First-principles data

Formula; Case; Theory; Result
Ge-substituted wurtzite GaN (cation-site fraction 6.25%) with compensating cation vacancies (cation-site fraction 2.08%); relaxed lattice parameters and positions (zero stress), one Ga44Ge3N48 SQS, no configurational averaging; r²SCAN+rVV10; "effective coordination number of Ga 4.0; mean bond length of Ga 1.941 Å; effective coordination number of Ge 3.9; mean bond length of Ge 1.868 Å; effective coordination number of N 3.9; mean bond length of N 1.936 Å"
zinc blende GaN with Er on 33.3% of the cation sites; stress-free, one quasi-random Ga32Er16N48 cell; r²SCAN+rVV10; "effective coordination number of Ga 4.0; mean bond length of Ga 1.972 Å; effective coordination number of Er 4.0; mean bond length of Er 2.205 Å; effective coordination number of N 3.7; mean bond length of N 2.019 Å"
rock salt GaN with Ca on 8.33% of the cation sites and Zr on 8.33% of the cation sites; stress-free, one quasi-random Ga40Ca4Zr4N48 cell; r²SCAN+rVV10; "effective coordination number of Ga 4.6; mean bond length of Ga 2.045 Å; effective coordination number of Zr 5.6; mean bond length of Zr 2.202 Å; effective coordination number of Ca 5.8; mean bond length of Ca 2.396 Å"
GaN with 50% cation-site Sc doping in the layered-hexagonal (h-BN-type) phase, layers held planar; wz (0001) in-plane lattice, ε∥ = +2%, 1 SQS, Ga24Sc24N48; r²SCAN+rVV10; "effective coordination number of Ga 3.7; mean bond length of Ga 1.965 Å; effective coordination number of Sc 4.6; mean bond length of Sc 2.110 Å; effective coordination number of N 4.0; mean bond length of N 2.034 Å"